- hexagonal Ca3InO (11-20) surface in #194, slab thickness = 10.2 Å: DFT (r2SCAN) near-Fermi-level density of states (DOS, window half-width ≈ 0.2 eV) 0.643 states/eV per atom
- rock-salt GaP (001) surface in #225, slab thickness = 5.1 Å: rSCAN (remark: doubtful: it includes the strain energy of another functional's geometry) surface energy γ 0.43 J/m^2; vs measured: GaP (zinc-blende, F-43m): surface energy = 1.9 J/m² ((110) face)
- monoclinic V4Cr3 (010) surface in #8, slab thickness = 5.8 Å: DFT (r2SCAN) WF 4.03 eV
- HgIn2S4 in I41/amd, neutral In vacancy, 28-atom cell: r2SCAN+D3(BJ)-ATM net magnetic moment of the simulation cell (spin only) 3 μ_B, max. atomic spin moment ms 0.375 μ_B
- tetragonal MoAlSb in #107: hybrid DFT (HSE06) near-Fermi-level density of states (DOS, window half-width ≈ 0.2 eV) 0.051 states/eV per atom
- MgTiTa2O8 in C2, neutral Ta vacancy (6-fold site), 24-atom cell: DFT (LDA) calculated largest energy gap near the Fermi level 2.382 eV, calculated E_LUMO − E_HOMO 0.000 eV
- tetragonal LaLuO2Te in #107: hybrid DFT (HSE06) Voigt–Reuss–Hill shear modulus 24.72 GPa, E_VRH 67.20 GPa, elastic stiffness c11 177.6 GPa, elastic stiffness c12 42.43 GPa, elastic stiffness c13 40.18 GPa, elastic stiffness c33 125.0 GPa
- monoclinic NbCuTe2 (001) surface in #11, slab thickness = 20.6 Å: hybrid DFT (HSE06) near-Fermi-level density of states (DOS, window half-width ≈ 0.2 eV) 0.215 states/eV per atom
- Li2RaSiS4 in I-42m: PET-MAD-S 1.6 (machine-learned potential) (remark: without LO-TO splitting) ω_max(Γ) 496 cm⁻¹
- trigonal ordered Rb0.5K1.5NaAs in #156, neutral sodium-on-potassium antisite defect (Na_K) (next to 4 As, 3 K, 3 Na and 1 Rb), vs. pure elements, 32 atoms/cell: PET-OMat-S (machine-learned potential) formation enthalpy 0.05 eV
- monoclinic AgTl2CrCl6 (010) surface in #12, slab thickness = 6.9 Å: hybrid DFT (HSE06) ionization potential 7.57 eV
- monoclinic Cs2NaVO4 in #11, neutral copper at an interstitial site (Cu_i), simulation box of 32 atoms: DFT (r2SCAN) net magnetic moment of the simulation cell (spin only) 1 μ_B, max. atomic spin moment ms 0.360 μ_B
- TaVGe in P4/nmm, (100) surface, 7.1 Å film: PET-OMat-S (machine-learned potential) surface energy γ 2.33 J/m^2
- Ta3Mo2Fe in P4/mmm, (101) surface, 9.0 Å film: DFT (PBEsol) WF 3.72 eV
- tetragonal ScAgTl2F6 in #87: B3LYP calculated largest energy gap near the Fermi level 4.840 eV, calculated E_LUMO − E_HOMO 4.840 eV
- tetragonal Li2AgAsS4 in #121: DFT (PBEsol) B0 42 GPa
- Cu2SO5 in C2/m, Bi substituting for Cu (4-fold site), 25% Bi: DFT (r2SCAN) net magnetic moment of the simulation cell (spin only) 1.999 μ_B, max. atomic spin moment ms 0.624 μ_B
- monoclinic MgCd2STe2 (010) surface in #8, slab thickness = 4.4 Å: PBEsol+D3(BJ) electron affinity (EA) 3.08 eV
- rhombohedral Ti2Pt3Cu3 in #155: EAM (force field) Voigt–Reuss–Hill shear modulus 36.95 GPa, E_VRH 103.5 GPa, elastic stiffness c11 224.9 GPa, elastic stiffness c12 156.1 GPa, elastic stiffness c13 147.8 GPa, elastic stiffness c33 212.3 GPa
- tetragonal Hf2PdAu3 (110) surface in #99, slab thickness = 4.9 Å: DFT (PBEsol) WF 4.60 eV
- tetragonal Ti5RhSb2 (101) surface in #140, slab thickness = 11.5 Å: DFT (r2SCAN) nearest-neighbor distance averaged over all atoms 2.600 Å, film thickness t from the outermost nuclear positions 10.43 Å, minimum interatomic distance 2.340 Å
- hexagonal HfZrMoN3 in #186, carbon atom occupying a nitrogen lattice site (C_N) (next to 3 Hf and 3 Mo), 1 of 24 replaced: hybrid DFT (HSE06) near-Fermi-level density of states (DOS, window half-width ≈ 0.4 eV) 0.362 states/eV per atom
- orthorhombic Ta2Au (100) surface in #69, slab thickness = 9.1 Å: DFT (r2SCAN) nearest-neighbor distance averaged over all atoms 2.785 Å, film thickness t from the outermost nuclear positions 7.467 Å, minimum interatomic distance 2.746 Å
- tetragonal NbNiCuAl in #119: DFT (PBEsol) elastic Debye temperature θD 381.7 K